## o-hafnium oxide in No. 29, $\mathrm{Lu_{Hf}}$, charge 0, spin 1/2, about C1 symmetry, nucleus: O with 2 Hf at 2.03 to 2.14 Å and 1 Lu at 2.43 Å, 2.34 Å from the atom with the most spin
r2SCAN on HSE06 geometries results
remark: a lower, rearranged state exists; the defect's images may have set the spin's place; the electron may be partly the host's own
quadrupole coupling eQVzz/h of ¹⁷O: -6.42 MHz
net spin on the atom (in its Voronoi cell): 0.394 electrons

## monoclinic zirconia in No. 14, $\mathrm{Au_{Zr}}$, charge 0, spin 1/2, about C1 symmetry, nucleus: O with 2 Zr at 2.08 to 2.12 Å and 1 O at 2.38 Å, with the most spin
r2SCAN on HSE06 geometries results
remark: this charge is never the stable one
quadrupole coupling eQVzz/h of ¹⁷O: -12.3 MHz
net spin on the atom (in its Voronoi cell): 0.737 electrons